DFT results

compound & symmetry & system & method & remark & result \\
\hline
BiSb5Te6 & P3m1 & substitutional Ge impurity at the Sb site (site 5 of 5), Ge doping level: 20% & PBE+D3(BJ) & doubtful & net spin moment of the cell 0.105 μB; largest spin moment on one atom 0.013 μB \\
M-yttrium tantalate & - & substitutional Zr impurity at the Y site, 1 out of 4 & r²SCAN & - & net spin moment of the cell 1 μB \\
ordered Cd0.5Hg0.5I2 & P-4m2 & substitutional Te impurity at the I site (next to 2 Cd), Te doping level: 25% & PBE+D3(BJ) & doubtful & net spin moment of the cell 0.327 μB; largest spin moment on one atom 0.155 μB \\
ordered Mg0.25Cd0.75S & R3m & substitutional Cu impurity at the Mg site, 1 out of 4 & PBEsol & doubtful: the moment doesn't fit the electron count, so bands are partly filled on this k-mesh & net spin moment of the cell 0.900 μB; largest spin moment on one atom 0.306 μB \\
Bi3SbSe3Te3 & - & substitutional I impurity at the Se site (next to 3 Bi) in a sheet, 1 out of 6 & r2SCAN+D4 & doubtful & net spin moment of the cell 0.333 μB; largest spin moment on one atom 0.028 μB \\
wurtzite aluminum nitride & - & substitutional C impurity at the N site, C doping level: 2.78% & PBEsol & - & net spin moment of the cell 1 μB; largest spin moment on one atom 0.321 μB \\
TiNbCo4 & F-43m & neutral Ti-on-Nb antisite, 24-atom cell & PBEsol & doubtful & net spin moment of the cell 3.416 μB \\
InGa2Al2N5 & Cm & C substituting for N (site 5 of 5), 10% C & PBE+D3(BJ) & - & net spin moment of the cell 0.919 μB; largest spin moment on one atom 0.424 μB \\